DFT results

Q: What does PET-OMat-S (machine-learned potential) give for Hf2Zr2CN3 (space group R3m)?
A: The bulk modulus B is 236 GPa.

Q: What does PET-MAD-S 1.6 (machine-learned potential) give for Hf3Mo3C2N4 (space group P3m1, No. 156)?
A: The bulk modulus B is 264 GPa.

Task: estimate the SevenNet-0 (machine-learned potential) result for IrNi3 (space group R-3m, No. 166).
Answer: bulk modulus B 247 GPa

Task: estimate the DFT-PBEsol result for wurtzite CdTe (space group P63mc, No. 186).
Answer: bulk modulus B 41 GPa
In experiments on CdTe (phase not stated), the bulk modulus is 44.5 GPa (4 K, adiabatic).

Task: estimate the DFT (LDA) result for ZnSnN2 (space group R-3m) (on the lattice of ZnGeN2).
Answer: bulk modulus B 379 GPa

Q: What does PET-OMat-S (machine-learned potential) give for TiTa2NbO8 (space group Pmmm, No. 47)?
A: The bulk modulus B is 218 GPa.

Q: What does PET-OMat-S (machine-learned potential) give for NaAg4Sb2 (space group R-3m)?
A: The bulk modulus B is 35 GPa.

Q: What does PET-MAD-S 1.6 (machine-learned potential) give for TlCdI3 (space group Cmcm)?
A: The bulk modulus B is 20 GPa.